Task: estimate the HISS result for a B atom occupying a Si lattice site complexed with a C atom occupying a Si lattice site in beta-Si3N4 (μ_tot(q = +1) = 2 μB, μ_tot(q = 0) = 1 μB, q = +1 in a metastable atomic configuration) (remark: such barriers missed their lab check, and real ones can be far lower).
Answer: classical activation energy for hole capture at charge 0, from the CC diagram 0.02 eV and Marcus barrier height for hole trapping at the defect with charge 0 0.03 eV

Task: estimate the r2SCAN+rVV10 result for a surface Ti atom (bonded to 5 N, and to Cl of the adsorbate; level with the adsorbate-free surface's top heavy atom; one of 5 alike) beside reacted WCl6 (split into Cl4W (on N and Ti) and 2 × Cl (on Ti)) on bare TiN(100) (coverage 0.86 per nm²) (remark: other products may be lower).
Answer: shortest Ti–N bond length 2.05 Å, distance from Ti to its farthest bonded N neighbor 2.18 Å and d(Ti–Cl_ads) 2.47 Å

Q: What does HSE06 give for substitutional S at the C site near the interface between SiO2 and the polar faces of 4H-SiC (1.2 Å from the SiO2/4H-SiC(0001) interface (Si face, interface 1), on the SiC side, site bonded to 4 Si) (remark: one site in one model; a metastable level; this method missed its lab check)?
A: The Franck–Condon level for +1 → +2 above the valence band top of 4H-SiC is 1.23 eV, the Franck-Condon relaxation energy in charge state +2 after the vertical transition from +1 is 1.34 eV and the ΔQ = (Σ mi ΔR_i²)^½ between charge states +2 and +1 is 2.6 amu^½ Å.

Task: estimate the r2SCAN result for an O atom (bonded to 1 In and 3 Zn; 3.04 Å from the defect) at interstitial H (charge +1; as a hydroxyl; nearest metals Zn at 2.3 Å, Zn at 2.5 Å, Zn at 2.5 Å, In at 2.6 Å and Zn at 2.7 Å) in amorphous InZnO_x (In/Zn = 1/2) (remark: not checked against measurements; a learned potential made the glass; without the cell's charged background, about 0.2 eV higher per unit of positive charge; with the core hole its sign may differ).
Answer: initial-state O 1s binding energy relative to the average for oxygen in the defect-free film -0.07 eV and initial-state contribution to the O 1s binding energy shift, referenced to the same atom with no defect present -0.07 eV

Task: estimate the transition-state theory on RPBE//r2SCAN+rVV10 result for the etch step (*O)3SiF + H(g) → (*O)2SiHF + *O• (H• breaking the Si-O back bond, from the Si side) on amorphous SiO2 with 4.1 F per nm² (at a site where one Si atom starts bonded to F at 1.56, O at 1.61, O at 1.62, O at 1.63 Å, 1.45 nm² cell) (remark: r2SCAN+rVV10 missed its lab check on barriers; one patch of a glass that a learned potential made; one site of one small amorphous model; semilocal DFT tends to lower or remove radicals' barriers; the surface is metastable, as it has a lower form).
Answer: log10 of the reaction rate per free site (s⁻¹) from the gas at 1 Torr and 25 °C -30.2, log10 of the reaction rate per free site (s⁻¹) from the gas at 1 Torr and 250 °C -15.0 and log10 of the reaction rate per free site (s⁻¹) from the gas at 1 Torr and 600 °C -7.0

Task: estimate the ωB97M-V/SMD//B3LYP-D4 result for the first transition state in the aqueous cleavage of the Sc-N bond of ScCl2(H2O)-NHSc(OH)2(H2O) (a cluster model of ScN) by H2O2 (keeping its O-O bond) (3 further explicit waters, etchant at 1 mol/L, a path on which the metal first binds the new group; at this point: Sc-O forms).
Answer: Wiberg index of the scissile Sc–N bond to the leaving group 0.42, intrinsic atomic orbital partial charge on the central scandium atom 1.17 e, IAO atomic charge on the departing N atom -0.99 e and Wiberg index for the partially formed Sc-O bond 0.08

Q: What does optB88-vdW on rev-vdW-DF2 geometries give for an ordered monolayer of the alkyne C12H5F17 (R-C≡CH → RCC* + ½ H2, R = 1H,1H,2H,2H-perfluorodecyl) on bare (110) surface of RuAl (2-molecule cell, 2.28 molecules/nm²) (remark: not checked against measurements; r2SCAN+rVV10's magnetism here may be an artefact; noisy by about 0.05 eV)?
A: The substrate work function before coating is 4.93 eV.

Q: What does LAK on r2SCAN geometries give for an O atom (bonded to 4 In at 2.12 to 2.26 Å) in amorphous indium gallium zinc oxide with an atomic ratio of In:Ga:Zn = 3:1:1 (no defects, quench #7) (remark: such values missed their lab check; a learned potential made the glass)?
A: The oxygen-17 quadrupolar coupling C_Q is 2.58 MHz.

Q: What does LDA on PBEsol geometries give for a random distribution of Ge on the Ta sublattice of Ta [No. 229] (N_defects/N_sites = 12.0/100)?
A: The density of states at the Fermi level is 0.94 states/(eV atom).

Task: estimate the RPBE//rev-vdW-DF2 result for the conversion of surface-bound HCHO to surface-bound CH2 and one O adatom on Rh(111) with acac preadsorbed at an areal density of 1.9 nm⁻² (1.57 nm² cell, acac: acetylacetonate).
Answer: transition-state energy relative to the adsorbed reactant 1.15 eV and reverse activation barrier from the separately adsorbed products 1.02 eV

Task: estimate the r2SCAN result for Pt(i) migration in Ta4N5 [No. 87] (remark: not checked against measurements).
Answer: migration energy along [001] 4.16 eV, Em (3D), upper bound 4.26 eV and transition-state solution energy of Pt, highest saddle, vs. elemental bulk Pt 8.79 eV

Q: What does harmonic transition-state theory on rev-vdW-DF2 give for the reaction Ru(Me-amd)2(CO)2* → Ru(Me-amd)2(CO)* + CO* on Ru(0001) precovered with 13.2 Al per nm² (1.59 nm² cell, Me-amd: N,N'-dimethylacetamidinate) (remark: this method missed its lab check on clean surfaces' barriers; the surface itself rearranges; the search may have missed a lower arrangement of the layer; may be too fast, as any rise to the separated fragments isn't counted)?
A: The log10 of the forward rate coefficient in s⁻¹ at 200 °C is -5.8, the log10 of the forward rate coefficient in s⁻¹ at 300 °C is -3.2, the log10 of the forward rate coefficient in s⁻¹ at 400 °C is -1.3 and the log₁₀ of the surface reaction probability per collision from the gas phase at 300 °C is -9.5.